Computed values

When gaseous Pt(OH)(dmap) (name: (1-dimethylamino-2-propoxo)(hydroxo)platinum) is calculated with B2GP-PLYP-D3(BJ)//ωB97X-D3(BJ), the ΔE_elec(triplet − singlet) is 0.53 eV.

We ran PBE0-D3(BJ)//ωB97X-D3(BJ) on the reactant complex of the gas-phase protolysis VCl4 + CH3CH(CH3)OH → V(CH3CH(CH3)O)Cl3 + HCl (doublet) (remark: not checked against measurements) and found that its H(298 K) − ΣH(free reactants, 298 K) is -50.8 kJ/mol.

We ran DFT-r2SCAN on rhodium hopping between interstitial positions in Ta₄N₃ [I4/mmm] (defect rock salt, vacancies ordered) and found that its Bader charge of Rh in the lowest-energy configuration is -1.43 e, its magnetic moment of Rh in the lowest-energy state is 0 Bohr magnetons, its ground-state relaxation volume is 16.1 Å³ and its shortest Rh–Ta interatomic distance in the most stable configuration is 2.33 Å.

When a C atom (bonded to 3 H and C; one of 4 alike) of intact adsorbed Hf(NEtMe)4 on clean (101̄0) surface of AlN (areal coverage of 0.59 per square nanometer) is calculated with r2SCAN ΔSCF on r2SCAN+rVV10 geometries (remark: its lab check passed, but had no case like this; partly dissociated, with a bond stretched by over 18%; at best metastable, as a reacted form is lower), the C 1s binding energy (referenced to the vacuum level of the adsorbate-free surface, calibrated to one measured line) is 289.88 eV.